First-principles data

Q: What does binary-encounter-Bethe (BEB) theory on Hartree-Fock orbitals with an ωB97M-V threshold give for gaseous InMe2(OAc) (name: (acetato)dimethylindium) (remark: this method missed its lab check)?
A: The peak total electron-impact ionization cross section is 16.4 Å².